DFT results

Within r²SCAN with HSE06 band edges, Mg on Lu's site in Fr3Lu(PO4)2 (P-3m1) (in the growth that favours it most) (remark: further charges may be stable) is found to have a formation energy (charge 0, Fermi level at VBM) of 1.84 eV and a formation energy (charge -1, Fermi level at VBM) of 3.50 eV.

Bi_Si–F_i in diamond cubic Si (Fd-3m) was studied in r2SCAN, where its (2+/0) thermodynamic transition level above the valence band edge equals -0.12 eV.

Within r²SCAN with HSE06 band edges, the point defect V_Y in perovskite GaYO3 (Pnma) is found to have a number of unpaired electrons per defect of charge +3 of 0.00, a number of unpaired electrons per defect of charge +1 of 0.00, a number of unpaired electrons per defect of charge -2 of 1 and a number of unpaired electrons per defect of charge -3 of 0.00.

Within r²SCAN with HSE06 band edges, O on N's site in Zr2N2Se (P63/mmc) (remark: Its formation energy is below zero at every Fermi level, so either the crystal takes up this defect in bulk, or a competing phase that would limit it isn't listed) is found to have a (+/0) thermodynamic transition level above the valence band edge of 1.14 eV and a (+/0) thermodynamic transition level below the conduction band edge of 0.01 eV.

Within r2SCAN, a neutral B vacancy in MoCoB (Pnma) (B-rich) is found to have an unrelaxed E_form of 2.99 eV.

The point defect Pb_Bi in Bi2S6O21 (P-1) (lattice site 2i, frac. coords [0.08, 0.09, 0.26]) was studied in r²SCAN with HSE06 band edges (remark: further charges may be stable), where its number of unpaired electrons per defect of charge 0 equals 1 and its number of unpaired electrons per defect of charge -1 equals 0.00.

Within r²SCAN+rVV10 with HSE06 band edges, La on Sr's site in Sr2CaP2 (Ibam) (in the growth that favours it most) (remark: further charges may be stable) is found to have a formation energy with the Fermi level at midgap of 0.54 eV.

Within r²SCAN with HSE06 band edges, O vacancy in Ba3MgTa2O9 (P-3m1) (site 6i at 0.17 0.83 0.68) (remark: further charges may be stable) is found to have a number of unpaired electrons per defect of charge +2 of 0.00, a number of unpaired electrons per defect of charge +1 of 1 and a number of unpaired electrons per defect of charge 0 of 0.00.

The point defect V_O⁰ in monoclinic BiBaO3 (C2/m) (4i site at (0.26, 0, 0.19), O-rich conditions) was studied in r2SCAN, where its unrelaxed E_form equals 2.73 eV and its change in net magnetisation equals 0.0 Bohr magnetons.

Within r2SCAN, a (10-1)-oriented AuCuSeS3 surface (P21/m) (outermost layer Se, subsurface 2 S) is found to have a calculated surface electronic gap of 0.52 eV.

Ca_Ga–Ti_Ga in monoclinic Ga2O3 was studied in r2SCAN (remark: at or just beyond a band edge in HSE06), where its (0/-) thermodynamic transition level above the valence band edge equals 3.66 eV.

a (0001)-oriented MnSrF6 surface (R-3) (outermost layer half a plane of Sr, subsurface 3 F, from the bulk band edges) was studied in HSE06, where its IP equals 10.20 eV.